Computed values

When cyclo[C(CHC)CHCHCHCHCH]* + O* → cyclo[C(CC)CHCHCHCHCH]* + OH* on Mo(111) is calculated with optB88-vdW//rev-vdW-DF2 (remark: not checked against measurements), the Δ_rE for separately adsorbed species is 0.55 eV.

When SiGe (F-43m) with Bi on 3.7% of the Si sites (8.7×10²⁰ cm⁻³) (ordered alloy, periodic array of neutral dopants, at the undoped r2SCAN lattice, site symmetry -43m) is calculated with r²SCAN (remark: not checked against measurements), the ⟨d_NN⟩ around Bi is 2.663 Å, the off-site displacement of the bismuth atom is 0.00 Å and the mean nearest-neighbour distance at the substitution site in the pristine host is 2.402 Å.

When L12 PdCu3 [Pm-3m] (averaged over orientations, single crystal with fully diffuse surfaces) is calculated with PBEsol + a Boltzmann size-effect model (remark: not checked against measurements; its bulk resistivity comes from a calculation that missed its lab check), the electrical resistivity as a 5 nm thin film at 295 K is 9.65 uOhm cm, the electrical resistivity as a 10 nm thin film at 295 K is 6.44 uOhm cm, the electrical resistivity as a 20 nm thin film at 295 K is 4.63 uOhm cm and the electrical resistivity as a 50 nm thin film at 295 K is 3.42 uOhm cm.

When an extra Re atom in amorphous Ru50Ta50 (relaxed from the largest voids, mean over sites) is calculated with RPBE on r2SCAN geometries (remark: not checked against measurements; a learned potential made the glass), the insertion energy relative to bulk Re is 0.39 eV and the insertion energy at the transition state of the easiest hop, with respect to bulk Re is 1.76 eV.

We ran r2SCAN on r2SCAN+rVV10 geometries on a free-standing (-111) film of 5 cation layers cut from monoclinic (P21/c) HfO2 (with 3 NH3 taken up on each face per 44 Å² cell) (remark: not checked against measurements; sensitive to the arrangement of H) and found that its magnitude of the vacuum-level step across the film is 0.01 eV.

We ran HSE06 on the F dopant at the O site of amorphous In-Ga-O with cation ratio In:Ga = 2:1 (at an O site originally bonded to Ga at 1.85 Å, Ga at 1.87 Å, In at 2.30 Å) (remark: a learned potential made the glass; not checked against measurements; one site in one model; may include the glass's own relaxation) and found that its transition level ε(+/-) measured down from the CBM is -1.27 eV.

We ran r2SCAN+rVV10 on the band of the symmetric C-H stretch of CH3 bonded to C (3 modes per cell) at the reacting site after the step Si-H* + Hf(NEtMe)4 → Si-Hf(NEtMe)3* + HNEtMe on Si(100)-(2×1):H with one H bonded to each Si of every dimer (1.2 nm² cell) (remark: not checked against measurements; this method's intensities are noisy on Si and Ge, and weak ones by twofold or more; the product may have lower forms) and found that its I_IR per cell (E ⊥ surface) is 26 km/mol.

When the H-loss channel forming BH(CF3)⁻ in DEA to gaseous BH2(CF3) is calculated with PBE0-D3(BJ)//ωB97X-D3(BJ) (remark: not checked against measurements; a ground state's spin is unsure), the 0 K thermochemical limit for the reaction is 3.09 eV.

When the reaction benzotriazole → C6H4N3* + H* (by N-H scission) on bare Ru(0001) slab (1.01 nm² cell) is calculated with RPBE//r2SCAN+rVV10 (remark: r2SCAN+rVV10 missed its lab check on barriers), the ΔE‡ (from the adsorbed state) is 0.66 eV and the transition-state energy referenced to the reactants at infinite separation is 0.45 eV.

When gaseous SiH2(OMe2) (name: (dimethyl ether)dihydridosilicon) is calculated with ωB97M-V//ωB97X-D3(BJ), the proportion of Si 3p character in the vertically ionised molecular orbital is 62 %, the proportion of Si 3s character in the vertically ionised molecular orbital is 23 %, the proportion of H 1s character in the vertically ionised molecular orbital is 11 % and the RMS radius of the orbital vacated by vertical ionization is 1.6 Å.

We ran DD-PBE0 on HSE06 geometries on the point defect N_O in C-type yttria (charge +2, spin 1/2, about C1 symmetry, nucleus: Y with 5 O at 2.17 to 2.28 Å and 1 N at 2.55 Å, 2.55 Å from the atom with the most spin, mean of 2 alike) (remark: the isotropic part lacks core polarization) and found that its ⁸⁹Y isotropic hyperfine coupling constant is -14.0 MHz and its axial component b of the ⁸⁹Y hyperfine tensor (where A∥ = a + 2b) is -2.91 MHz.

When an O atom (bonded to 1 In, 1 Ga and 3 Zn; to 1 Ga and 3 Zn without the defect; 3.02 Å from the defect) at an O vacancy (charge 0; the missing O was bonded to 1 In, 2 Ga and 1 Zn; nearest metals In at 1.7 Å, Ga at 2.0 Å, Zn at 2.1 Å, Ga at 2.2 Å and In at 3.7 Å) in amorphous In-Ga-Zn-O (In:Ga:Zn = 3:1:2) is calculated with HSE06 on r2SCAN geometries (remark: such values missed their lab check; a learned potential made the glass; it may ionize in a larger cell), the ¹⁷O quadrupolar coupling constant C_Q is 2.36 MHz.